DFT results

Calculations on SnV2I6 (No. 162) with r2SCAN+rVV10, quasi-harmonic to first order yield a mean linear thermal expansion at 300 K by r2SCAN of 19.6 10⁻⁶/K, a mean Grüneisen parameter at 300 K by r2SCAN of 0.83 and a thermal pressure coefficient at 300 K by r2SCAN of 0.94 MPa/K.
With HSE06, we obtain for Ga(OH)2F (No. 2) (carriers: electrons) (remark: or more) a least vertical distance from the electrons' band to the next, near its edge, in HSE06 of 3 eV.
Calculations on Sc2Zr3Te6 (P-3m1) with r2SCAN+rVV10 yield a net moment of 0.00 μB/atom.
With r²SCAN, we obtain for the (101) surface of Ca7PbCu8O16 (P4/mmm) (remark: may be polar) a surface energy of 1.05 J/m2.
Calculations on Ba4Ti11O26 (No. 1) with HSE06 yield a calculated band gap with spin-orbit coupling of 4.19 eV.
With r2SCAN+rVV10, we obtain for AsTe2 (No. 12) a density of 6.21 g/cm³, an energy above competing phases of 58 meV/atom, a cohesive energy of 2.64 eV/atom and a states at Fermi level of 0.37 per eV per atom.
Calculations on Os2B3 (No. 187) with r²SCAN yield an energy of formation of -0.26 eV/atom.
Calculations on InSn4Bi (No. 12) with RPBE (remark: on (112)) yield a double layer's capacitance in RPBE of 17.7 μF/cm² and a potential of zero charge in RPBE of -0.92 V.